Calculations on lanthanum incorporated on the indium sublattice in c-indium oxide (In site with C2 symmetry, charge state +2, free-carrier scattering neglected, defect concentration 1 × 10²⁰ cm⁻³) with HSE06 (partly with r2SCAN force constants) + T-matrix and Boltzmann transport (remark: the same calculation in r2SCAN missed its lab check on dopants that give free carriers; the defect's scattering is probably a little low) yield a κ_lat(200 K) of 12.0 W/m-K, a κ_lat(400 K) of 6.77 W/m-K and a κ_lat(600 K) of 5.01 W/m-K.
Calculations on a substitutional chromium atom in diamond-cubic germanium (neutral charge state, spin moment 2 μ_B, defect density 1×10²⁰ cm⁻³) with HSE06 (partly with r2SCAN force constants) + T-matrix and Boltzmann transport (remark: the same calculation in r2SCAN missed its lab check; leaves out scattering by the defect's spin or reorientation; from a small supercell, whose images affect the defect strongly) yield a κ_lat(200 K) of 53.0 W/m-K, a κ_lat(400 K) of 30.4 W/m-K and a κ_lat(600 K) of 21.6 W/m-K.